With PBE+D4, we obtain for AgCuAl2O4 (P-6m2) a calculated lowest direct bandgap of 1.817 eV. Measurements on NiSi (Pnma) find a work function of 4.84 eV (approximate value). With WC, we obtain for the B20 nickel monosilicide(001) surface (film thickness 6.7 Å) a WF of 4.56 eV. With DFT-r2SCAN, we obtain for WTiS4 (Imma) a formation energy per atom of -1.03 eV atom⁻¹. Calculations on Ge3CSi12 (R3) with DFT-PBE yield a mass density of 3.328 g/cm³, a ⟨d_NN⟩ of 2.247 Å, a lattice constant a of 9.245 Å, a unit-cell edge length c of 11.46 Å, an average distance from Ge to its 4 nearest neighbors of 2.413 Å and an average distance from C to its 4 nearest neighbors of 2.013 Å. With HSE06@PBE, we obtain for SnGeSeTe (P4mm, No. 99) (remark: doubtful: the step to a band edge, which was taken from another method's bands, may not hold here) a calculated band gap E_g of 0.44 eV. Calculations on Ag5AuInSn (I212121, No. 24) with DFT (LDA) (remark: doubtful: it includes the strain energy of another functional's geometry) yield a ΔH_mix relative to Ag6InSn (P4/mmm) and Au6InSn (P4/mmm) of -16.30 meV/atom. Calculations on ordered In1.5Ga0.5O3 (R3, No. 146) with DFT-PBEsol yield a calculated maximum bandgap in the neighbourhood of the Fermi energy of 1.316 eV and a calculated electronic gap between occupied and empty levels of 1.316 eV. With DFT-PBEsol, we obtain for the Si2CGe(11-20) surface (P3m1, No. 156) (film thickness 8.5 Å) an electron affinity χ of 4.48 eV. With PET-MAD-S 1.6 (machine-learned potential), we obtain for Cd3Se2Te (P63mc, No. 186) a V/N of 30.9 Å³/atom. Calculations on a neutral gallium vacancy in InGaPAs (P3m1, No. 156) (supercell of 36 atoms) with DFT-PBE yield an average outward relaxation of the first-neighbor shell around the defect of -0.126 Å and a largest host-atom relaxation distance of 0.342 Å. Calculations on Si3CGe2 (Cm, No. 8) with DFT-PBE yield a lattice constant a of 15.84 Å, a unit cell dimension b of 3.640 Å and a unit-cell edge length c of 7.384 Å. With DFT-r2SCAN, we obtain for substitutional tin on the phosphorus site in β-lithium phosphate (1/4 substitution) (remark: doubtful: it includes the strain energy of another functional's geometry) an energy of substitution of 7.82 eV.